Calculated properties

1. chalcopyrite AgAlSe2 (I-42d), (1 1 0) surface plane, 10.7-Å-thick slab: PBEsol (remark: doubtful: it includes the strain energy of another functional's geometry) γ_surf 0.39 J m⁻²
2. anatase IrO2 (I41/amd), (1 1 0) surface plane, 4.1-Å-thick slab: SevenNet-l3i5 (machine-learned potential) γ_surf 1.16 J m⁻²
3. tetragonal HfO2, (1 0 0) surface plane, 14.2-Å-thick slab: MACE-MPA-0 (machine-learned potential) γ_surf 1.00 J m⁻²
4. CaCN2 (R-3m), (11-20) surface plane, 5.6-Å-thick slab: PBE γ_surf 0.66 J m⁻²
5. rutile SnO2 (P42/mnm), (110) surface, 10.1 Å film: TPSS (remark: doubtful: it includes the strain energy of another functional's geometry) γ_surf 1.16 J m⁻²
6. NiNbO4 (P2/c), (0 0 1) surface plane, 5.0-Å-thick slab: MACE-MPA-0 (machine-learned potential) γ_surf 0.99 J m⁻²
7. HfTiSi2 (P21/m), (1 1 0) surface plane, 12.0-Å-thick slab: r2SCAN (remark: doubtful: it includes the strain energy of another functional's geometry) γ_surf 2.20 J m⁻²
8. GeSi2N4 (P21/m), (0 1 0) surface plane, 4.5-Å-thick slab: PBE γ_surf 2.48 J m⁻²
9. Mo6C5 (C2/m), (110) surface, 13.2 Å film: SevenNet-l3i5 (machine-learned potential) γ_surf 2.09 J m⁻²
10. NbS2 (P42/mnm), (1 0 0) surface plane, 9.0-Å-thick slab: PBEsol γ_surf 0.60 J m⁻²
11. rock-salt BaS, (1 1 0) surface plane, 13.3-Å-thick slab: SevenNet-l3i5 (machine-learned potential) γ_surf 0.57 J m⁻²
12. RuAl2 (I4/mmm), (110) surface, 8.9 Å film: LDA (remark: doubtful: it includes the strain energy of another functional's geometry) γ_surf 2.18 J m⁻²
13. SrAlSnH (P3m1), (11-20) surface plane, 6.7-Å-thick slab: PET-OMat-S (machine-learned potential) γ_surf 0.69 J m⁻²
14. AgCuS (Cmcm), (100) surface, 7.8 Å film: PBEsol γ_surf 0.31 J m⁻²
15. InGaBP3 (P3m1), (11-20) surface, 7.5 Å film: PW91 (remark: doubtful: it includes the strain energy of another functional's geometry) γ_surf 0.29 J m⁻²
16. B1 AgCl, (0 0 1) surface plane, 5.4-Å-thick slab: r2SCAN (remark: doubtful: it includes the strain energy of another functional's geometry) γ_surf 0.17 J m⁻²
17. Al2SbP (R3m), (11-20) surface plane, 4.1-Å-thick slab: PBEsol γ_surf 0.56 J m⁻²
18. PtNiGeSi (Pmc21), (0 1 0) surface plane, 17.6-Å-thick slab: PBEsol γ_surf 2.11 J m⁻²
19. In3GaTe2Se2 (C2), (1 0 0) surface plane, 8.2-Å-thick slab: r2SCAN γ_surf 0.10 J m⁻²
20. C40 NbSi2 (P6222), (0001) surface plane, 6.6-Å-thick slab: LDA (remark: doubtful: it includes the strain energy of another functional's geometry) γ_surf 2.59 J m⁻²
21. h-WO3 (P6/mmm), (11-20) surface plane, 4.9-Å-thick slab: PBE (remark: doubtful: it includes the strain energy of another functional's geometry) γ_surf 1.84 J m⁻²
22. CdZnNCl (R3m), (11-20) surface plane, 5.2-Å-thick slab: PBE+D3 (remark: doubtful: it includes the strain energy of another functional's geometry) γ_surf 0.73 J m⁻²
23. β-CoAl, (1 1 0) surface plane, 4.0-Å-thick slab: r2SCAN (remark: doubtful: it includes the strain energy of another functional's geometry) γ_surf 2.59 J m⁻²
24. LaYO3 (P3m1), (11-20) surface plane, 5.7-Å-thick slab: PBE γ_surf 1.13 J m⁻²
25. TiNbAlC (P-3m1), (10-10) surface plane, 8.0-Å-thick slab: PBEsol γ_surf 2.94 J m⁻²
26. Sn2SSe (R-3m), (11-20) surface plane, 4.1-Å-thick slab: PET-OMAD-S (machine-learned potential) γ_surf 0.21 J m⁻²
27. CoAl2 (P-3m1), (10-10) surface plane, 9.5-Å-thick slab: MACE-MPA-0 (machine-learned potential) γ_surf 1.14 J m⁻²
28. FeB-type TiSi, (0 0 1) surface plane, 5.0-Å-thick slab: PBEsol (remark: doubtful: it includes the strain energy of another functional's geometry) γ_surf 2.64 J m⁻²
29. Co2NiSi6 (P-3m1), (10-10) surface plane, 13.1-Å-thick slab: PBE (remark: doubtful: it includes the strain energy of another functional's geometry) γ_surf 1.82 J m⁻²
30. Al (R-3m), (10-11) surface plane, 5.8-Å-thick slab: r2SCAN+D4 (remark: doubtful: it includes the strain energy of another functional's geometry) γ_surf 0.83 J m⁻² [lab value: Al (Fm-3m): mean surface energy = 1.14 J/m² (in ultra high vacuum or helium)]
31. PtNi3 (P4/mmm), (1 1 0) surface plane, 7.4-Å-thick slab: PBEsol γ_surf 2.41 J m⁻²
32. rutile VO2 (P42/mnm), (100) surface, 6.8 Å film: PBE (remark: doubtful: it includes the strain energy of another functional's geometry) γ_surf 0.64 J m⁻²